Calculated properties

Task: estimate the DFT (LDA) result for CsKAgInCl6 (F-43m, #216) (remark: doubtful).
Answer: hole conductivity effective mass (directional harmonic mean) 0.557 m_e

Q: What does revPBE give for Sr2ZrTiO6 (P4/mmm)?
A: The volume is 13.6 Å³/atom.

Q: What does PET-OMat-S (machine-learned potential) give for NiTeSe (P3m1)?
A: The enthalpy of formation is -0.25 eV/atom.

Experimentally, ZnSe (F-43m) has a surface energy of 0.6 J/m² ((110) face, fracture energy, fracture experiments).
Task: estimate the PET-OMat-S+D3(BJ) (machine-learned potential) result for the (11-20) facet of wurtzite ZnSe (P6_3mc, #186) (8.1 Å thick).
Answer: surface energy per unit area 0.49 J/m²

Q: What does rev-vdW-DF2 give for NbW3Se3S5 (Pm, #6)?
A: The volume is 19.4 Å³/atom.

Q: What does HSE06@PBE give for the (100) surface of SnSiO4 (P-421m) (9.1 Å film)?
A: The conduction band minimum below the vacuum level is 5.18 eV.

Q: What does DFT-PBEsol give for the (001) surface of CoTa2O6 (P42/mnm) (18.0 Å film)?
A: The largest local spin magnetic moment μ_spin is 2.544 μ_B.

Q: What does PBE+D3(BJ) give for an isolated sheet of MnBiSbTe4 (R3m, #160) (number of layers: 2)?
A: The computed energy band gap is 0.30 eV.